Simulation summary

Calculations on Ge on Mo's site at the ⟨100⟩ edge dislocation in Mo (Im-3m) (Burgers vector ⟨100⟩, line along ⟨011⟩, glide plane (011), one defect per 8.9 Å of line) with DFT-PBEsol yield a distance from Ge to its nearest atom (at the core) of 2.52 Å, a Löwdin charge of Ge (at the core) of -0.48 e, a distance of its best site from the core's centre of 1.6 Å and an excess Voronoi volume of its best site in the clean core of -6.2 %.